Calculated properties

compound & symmetry & system & functional & remark & result \\
\hline
Rb2WBr6 & C2/m & (001) facet, outermost layer RbBr3, subsurface W & r2SCAN+U+rVV10 & - & scalar surface stress ½ Tr f (positive if tensile) 0.0 N/m \\
cubic Ca$_{6}$HfO$_{8}$(210) surface & Fm-3m, No. 225 & HfO$_{2}$ (out of Ca$_{2}$HfO$_{2}$) termination above O, from the bulk band edges & r²SCAN & - & ionization energy 5.45 eV \\
monoclinic SbTeSe(001) surface & C2/m, No. 12 & half a layer of Sb termination above Se & r2SCAN+rVV10 & - & electron work function 5.18 eV \\
monoclinic TiSnO$_{3}$ & P2$_{1}$/m, No. 11 & Sn-on-Ti antisite, in the growth that favours it most & r2SCAN+rVV10 with HSE06 band edges & further charges may be stable & energy of formation for net charge 0 with the electron chemical potential at the VBM 0.68 eV \\
CsCl-type RuSi & Pm-3m & (110) surface, ending in RuSi over RuSi & r²SCAN & - & surface formation energy 1.68 J m-2 \\
trigonal BaCa$_{2}$Te$_{3}$(10-10) surface & P-3m1, No. 164 & Ca (out of CaTe) termination above Te (out of CaTe) and BaTe & r2SCAN+rVV10 & - & scalar surface stress ½ Tr f (positive if tensile) -0.3 N/m \\
rhombohedral Sr$_{6}$YGa(BO$_{3}$)$_{6}$(3-2-12) surface & R-3, No. 148 & O termination above O and 2 O & r²SCAN & - & surface formation energy 1.00 J m-2 \\
orthorhombic In$_{2}$SnO$_{5}$ & Cmcm, No. 63 & Cl substituting for O, site 8f at 0 0.05 0.12 & r2SCAN with HSE06 band edges & - & (1+/0) donor level above the valence band 2.89 eV; (1+/0) donor level below the conduction band 0.03 eV \\
tetragonal Sc$_{4}$Ni$_{3}$Zn(101) surface & P4/mmm, No. 123 & 2 Sc termination above 2 Ni and, on the other side, NiZn termination above 2 Sc & r²SCAN & - & mean surface excess energy per unit area 1.60 J m-2; average tensile surface stress (τ$_{11}$ + τ$_{22}$)/2 1.6 N/m \\
orthorhombic NdIrIn$_{2}$(100) surface & Cmcm, No. 63 & NdIrIn$_{2}$ termination above NdIrIn$_{2}$ & r²SCAN & - & surface formation energy 1.24 J m-2 \\
ScPdGe & P-62m & (11-21) surface, ending in 2 Ge over 2 Sc & r²SCAN & - & electron work function 4.31 eV \\
wurtzite AlN & P63mc & C on N's site next to Li on Al's site & HSE & C_N–Li_Al(+2) has rearranged away from the named sites; C_N–Li_Al can rearrange into a lower defect & pairing energy for (C$_{\mathrm{N}}$–Li$_{\mathrm{Al}}$) (q = +2) from C$_{\mathrm{N}}$ (q = +1) + Li$_{\mathrm{Al}}$ (q = +1) (positive if bound) 4.28 eV \\